Simulation summary

With r²SCAN+rVV10, we obtain for Pt substituting for Ru in MgRu2Ge2 [P4/mbm] (1 in 12) a DOS within ~0.4 eV of EF of 0.334 states/eV per atom.
Calculations on Au at the Pd position (Au_Pd) (site 1 of 5) in Hf3 Mg1 Pd12 [#123] (1 in every 24 substituted) with GGA-PBEsol (remark: doubtful) yield a DOS within ~0.4 eV of EF of 0.317 states/eV per atom.
Calculations on Ag substituting for Mg in MgTa3B8 [P6/mmm] (1 in 4) with optB88-vdW yield a DOS within ~0.4 eV of EF of 0.259 states/eV per atom.
Calculations on Au4 Hf1 [#69] with SOGGA yield a DOS within ~0.4 eV of EF of 0.389 states/eV per atom.
With LDA, we obtain for a neutral native Y interstitial (Yᵢ) in ordered YTe₀.₅Se₀.₅ [#194] (supercell size: 32 atoms) a DOS within ~0.4 eV of EF of 0.514 states/eV per atom.
Calculations on Fe at the Cu position (Fe_Cu) in lautite (CuAsS) [#62] (1 in every 8 substituted) with GGA-PBEsol yield a DOS within ~0.4 eV of EF of 0.188 states/eV per atom, a spin polarization ratio near the Fermi energy of -27.83 %, a net spin magnetization integrated over the cell of 2.79 μ_B and a max. atomic spin moment ms of 2.254 μ_B.
With optB88-vdW, we obtain for the neutral Ir vacancy (V_Ir) in Ag1 Ba2 Ir1 N1 [#123] (supercell size: 30 atoms) a DOS within ~0.4 eV of EF of 0.481 states/eV per atom.
With HSE12, we obtain for Y2IrPt3Al4 [P-4m2] a DOS within ~0.4 eV of EF of 0.420 states/eV per atom.